{"compound": "Mo0.75W0.25Te2 on MoTeSe", "method": "HSE06 with r2SCAN's spin-orbit shift", "calculated E_g(MoTeSe) [eV]": 1.59, "calculated E_g(Mo₀.₇₅W₀.₂₅Te₂) [eV]": 1.33}
{"compound": "PtSSe on ZrS2", "method": "HSE06 with r2SCAN's spin-orbit shift", "calculated E_g(ZrS₂) [eV]": 1.98, "calculated E_g(PtSSe) [eV]": 2.11}
{"compound": "BiITe on WSSe", "method": "HSE06 with r2SCAN's spin-orbit shift", "calculated E_g(WSSe) [eV]": 1.90, "calculated E_g(BiITe) [eV]": 1.17}
{"compound": "SrFI/phosphorene heterobilayer", "method": "HSE06 with r2SCAN's spin-orbit shift", "calculated E_g(phosphorene) [eV]": 1.55, "calculated E_g(SrFI) [eV]": 5.42}
{"compound": "hafnium nitride chloride/gallium(II) sulfide heterobilayer", "method": "HSE06 with r2SCAN's spin-orbit shift", "calculated E_g(GaS) [eV]": 3.30, "calculated E_g(HfNCl) [eV]": 3.37}
{"compound": "BN on BiTeI", "method": "HSE06 with r2SCAN's spin-orbit shift", "calculated E_g(BiTeI) [eV]": 1.17, "calculated E_g(BN) [eV]": 5.65}
{"compound": "platinum ditelluride/Mo₀.₅W₀.₅Te₂ heterobilayer", "method": "HSE06 with r2SCAN's spin-orbit shift", "calculated E_g(Mo₀.₅W₀.₅Te₂) [eV]": 1.29, "calculated E_g(PtTe₂) [eV]": 0.646}
{"compound": "gallium selenide/indium monoselenide heterobilayer", "method": "HSE06 with r2SCAN's spin-orbit shift", "calculated E_g(InSe) [eV]": 2.39, "calculated E_g(GaSe) [eV]": 2.98}
{"compound": "molybdenum ditelluride/hafnium nitride bromide heterobilayer", "method": "HSE06 with r2SCAN's spin-orbit shift", "calculated E_g(HfNBr) [eV]": 2.97, "calculated E_g(MoTe₂) [eV]": 1.37}
{"compound": "SrFI/hafnium triselenide heterobilayer", "method": "HSE06 with r2SCAN's spin-orbit shift", "calculated E_g(HfSe₃) [eV]": 1.05, "calculated E_g(SrFI) [eV]": 5.42}
{"compound": "CH/magnesium thioaluminate heterobilayer", "method": "HSE06 with r2SCAN's spin-orbit shift", "calculated E_g(MgAl₂S₄) [eV]": 3.02, "calculated E_g(CH) [eV]": 4.32}
{"compound": "cadmium bromide/hafnium disulfide heterobilayer", "method": "HSE06 with r2SCAN's spin-orbit shift", "calculated E_g(HfS₂) [eV]": 2.01, "calculated E_g(CdBr₂) [eV]": 4.38}
{"compound": "Mo₀.₅W₀.₅Se₂/molybdenum disulfide heterobilayer", "method": "HSE06 with r2SCAN's spin-orbit shift", "calculated E_g(MoS₂) [eV]": 2.07, "calculated E_g(Mo₀.₅W₀.₅Se₂) [eV]": 1.76}
{"compound": "PtSeTe on ZrNCl", "method": "HSE06 with r2SCAN's spin-orbit shift", "calculated E_g(ZrNCl) [eV]": 2.88, "calculated E_g(PtSeTe) [eV]": 1.13}
{"compound": "cadmium bromide/Mo₀.₂₅W₀.₇₅Se₂ heterobilayer", "method": "HSE06 with r2SCAN's spin-orbit shift", "calculated E_g(Mo₀.₂₅W₀.₇₅Se₂) [eV]": 1.74, "calculated E_g(CdBr₂) [eV]": 4.38}
{"compound": "hafnium diselenide/PtTeSe heterobilayer", "method": "HSE06 with r2SCAN's spin-orbit shift", "calculated E_g(PtTeSe) [eV]": 1.13, "calculated E_g(HfSe₂) [eV]": 1.13}
{"compound": "palladium diselenide/indium monoselenide heterobilayer", "method": "HSE06 with r2SCAN's spin-orbit shift", "calculated E_g(InSe) [eV]": 2.39, "calculated E_g(PdSe₂) [eV]": 2.25}
{"compound": "titanium nitride bromide/hafnium nitride chloride heterobilayer", "method": "HSE06 with r2SCAN's spin-orbit shift", "calculated E_g(HfNCl) [eV]": 3.37, "calculated E_g(TiNBr) [eV]": 1.60}
{"compound": "magnesium chloride/MgPSe₃ heterobilayer", "method": "HSE06 with r2SCAN's spin-orbit shift", "calculated E_g(MgPSe₃) [eV]": 3.04, "calculated E_g(MgCl₂) [eV]": 7.44}
{"compound": "indium oxychloride/zirconium diselenide heterobilayer", "method": "HSE06 with r2SCAN's spin-orbit shift", "calculated E_g(ZrSe₂) [eV]": 1.08, "calculated E_g(InOCl) [eV]": 4.25}
{"compound": "Mo₀.₂₅W₀.₇₅Te₂/gallium selenide heterobilayer", "method": "HSE06 with r2SCAN's spin-orbit shift", "calculated E_g(GaSe) [eV]": 2.98, "calculated E_g(Mo₀.₂₅W₀.₇₅Te₂) [eV]": 1.22}
{"compound": "tin diselenide/palladium disulfide heterobilayer", "method": "HSE06 with r2SCAN's spin-orbit shift", "calculated E_g(PdS₂) [eV]": 2.21, "calculated E_g(SnSe₂) [eV]": 1.45}
{"compound": "lanthanum oxybromide/hafnium nitride bromide heterobilayer", "method": "HSE06 with r2SCAN's spin-orbit shift", "calculated E_g(HfNBr) [eV]": 2.97, "calculated E_g(LaOBr) [eV]": 5.54}
{"compound": "indium oxybromide/bismuth oxybromide heterobilayer", "method": "HSE06 with r2SCAN's spin-orbit shift", "calculated E_g(BiOBr) [eV]": 3.08, "calculated E_g(InOBr) [eV]": 3.65}